{"formula": "a Ga dangling bond (backed by three N) near the interface of SiO2 on the polar faces of Al0.25Ga0.75N", "case": "0.6 Å into the Al0.25Ga0.75N from interface 1, the metal face, (0001), of Al0.25Ga0.75N against SiO2, total charge 0, reaction: Ga• + H2 → Ga-H + H", "xc": "HISS", "remark": "one path at one site in one model; the H2 is bound to the site; the released atom ends up bonded, not free; not checked against measurements", "initial-state energy relative to the isolated neutral dangling bond and gas-phase H2 [eV]": -0.35, "energy at the top of the minimum-energy path relative to the unreacted neutral dangling bond and isolated H2 [eV]": 1.03, "EFS relative to neutral DB + H2(g) [eV]": -0.27, "E(separated products) − E(separated reactants) [eV]": 1.07}
{"formula": "hydroxylated monoclinic ZrO2(-111), with 2.3 terminal OH, 2.3 bridging OH and 2.3 H2O per nm²", "case": "etch step *Zr + *OH + HCl(g) → *Zr-Cl + H2O(g) (HCl turning OH into H2O), simulation cell of 1.33 nm²", "xc": "r2SCAN+rVV10", "remark": "not checked against measurements; no saddle was found", "ΔE‡ relative to the initial state of the path [eV]": 0.00, "overall reaction barrier, taken as the greatest climb from any state to a later one on the energy profile including desorption [eV]": 1.19}
{"formula": "gas-phase reaction RuCp2 + H2 → RuCpH + CpH", "xc": "transition-state theory on ωB97M(2)//PBE0-D3(BJ)", "remark": "not checked against measurements; the saddle lies below the separated products; oxidative addition wasn't searched", "log10(k_obs/s⁻¹) under pseudo-first-order conditions, 100 Pa co-reactant, 200 °C": -31.3, "log10(k_obs/s⁻¹) under pseudo-first-order conditions, 100 Pa co-reactant, 300 °C": -23.9, "log10(k_obs/s⁻¹) under pseudo-first-order conditions, 100 Pa co-reactant, 400 °C": -18.7}
{"formula": "self-trapped holes (a peroxide at charge +2) in amorphous InGaZnO4 (cooled at 270 K/ps)", "case": "on atoms within a few Å of an O site at the top of the valence band, originally bonded to Zn at 1.94 Å, Zn at 1.99 Å, Zn at 2.00 Å, In at 2.22 Å, Fermi level at the conduction band minimum, against the perfect film", "xc": "HISS", "remark": "a learned potential made the glass; not checked against measurements, and a related check on crystals missed; one site in one model", "defect formation energy E^f[X^q] for q = +2 [eV]": 4.53}
{"formula": "cubic zinc-blende AlN with 4.17% of the cations substituted by Gd", "case": "unstressed, disorder represented by a single Al46Gd2N48 quasirandom cell", "xc": "DFT (PBEsol)", "remark": "not checked against measurements", "relative energy (wurtzite phase = 0) [meV per formula unit]": 50.5}
{"formula": "initially bare wurtzite ZnO(10-10) with 8.9 O per 100 Å² replaced by S", "case": "surface area of 1.34 nm² per cell", "xc": "r2SCAN+rVV10", "remark": "a rebuilt layer, which a real surface needn't reach; from a provisional projection", "average per-bond S–Zn ICOHP of introduced sulfur (coordinated by 4 Zn, at least one exceeding its height by more than 0.6 Å) [eV]": -1.88, "mean S–Zn bond index ICOBI for added S located more than 0.6 Å below the topmost of its 4 bonded Zn": 0.29}
{"formula": "dissociation of adsorbed CH2OH into adsorbed CH2 and OH on the Al-terminated Al3Ta(110) surface", "xc": "harmonic transition-state theory on RPBE//rev-vdW-DF2", "log10(kf/s⁻¹) at 200 °C": 7.3, "log10(kf/s⁻¹) at 300 °C": 8.4, "log10(kf/s⁻¹) at 400 °C": 9.3, "log10 of the backward rate constant in site⁻¹ s⁻¹ at 300 °C and unit coverages": -3.6}
{"formula": "the gas-phase silylation RuCp2 + SiH4 → Ru(SiH3)Cp + CpH", "xc": "PBE0-D3(BJ)//ωB97X-D3(BJ)", "remark": "not checked against measurements", "enthalpy of the singlet transition state for step 2 of 2 relative to the separated reactants at 298 K [kJ/mol]": 141.5}
{"formula": "clean Cu(111) surface", "case": "inhibitor layer of 1,2,4-triazole (bound by triazole → C2H2N3* + ½ H2), A = 1.48 nm² per cell", "xc": "RPBE//r2SCAN+rVV10", "remark": "r2SCAN+rVV10 missed its lab check on layers' densities and losses", "reaction energy per added molecule from 0 to 0.7 per nm² [eV]": 0.11, "reaction energy per added molecule from 0.7 to 1.3 per nm² [eV]": 0.32, "reaction energy per added molecule from 1.3 to 2 per nm² [eV]": 0.32, "reaction energy per added molecule from 2 to 2.7 per nm² [eV]": 0.30, "reaction energy per added molecule from 2.7 to 3.4 per nm² [eV]": 0.21, "reaction energy per added molecule from 3.4 to 4 per nm² [eV]": 0.29}
{"formula": "(411) twin boundary in rutile SnO2", "xc": "HSE06 hybrid DFT", "remark": "from thin grains and few k-points, so it can be tenths of an eV off; the two grains' band edges are offset, which narrows the gap; a lower structure may exist", "theoretical forbidden gap [eV]": 2.16, "topmost occupied level with respect to the bulk VBM [eV]": 0.58, "lowest unoccupied level relative to the bulk conduction band minimum [eV]": -0.10}
{"formula": "SiO2(101) (α-cristobalite, OSiMe3: 2.4 nm⁻², OH: 2.4 nm⁻²)", "case": "C atom (in C4F6; bonded to F and 2 C, and to Si of the surface) of reacted hexafluorobutadiene (turned into C5H3F6 (with CH3 from the slab, on Si)), 0.61 nm⁻² coverage", "xc": "r2SCAN on r2SCAN+rVV10 geometries", "remark": "one of several forms of this termination; other products may be lower", "Bader charge on C in the ground state [e]": 0.06, "Q_Bader of C (final state, incl. core-hole charge) [e]": -0.64, "Bader electron gain ΔN of the adsorbate in response to core ionization (overestimates the transferred charge)": 0.35}
{"formula": "intermediate in the aqueous cleavage of the Si-O bond of Si(OH)3-OSi(OH)3 (a cluster model of SiO2) by water (helped by ethylenediamine)", "case": "3 further explicit waters, etchant at 1 mol/L, associative path; at this point: adduct", "xc": "B3LYP-D4/C-PCM", "internuclear distance of the scissile Si–O bond to the leaving group [angstrom]": 1.660}